With PET-OMAD-S (machine-learned potential), we obtain for BaSiGe [No. 38] an enthalpy of mixing ΔH_mix from the P6/mmm end members BaSi2 and BaGe2 of 20.00 meV per atom.